zirconium thallium carbide MAX phase was studied in phonons alone in PBEsol, at 300 K, where its mean free path of electrons at 300 K equals 15.9 nm.